First-principles data

According to r²SCAN, La$_{6}$RuRh$_{2}$Pd (space group R3) has a minimum lanthanum–ruthenium bond distance d$_{min}$ of 2.81 angstrom, a minimum lanthanum–rhodium bond distance d$_{min}$ of 2.89 angstrom and a minimum lanthanum–palladium bond distance d$_{min}$ of 2.97 angstrom.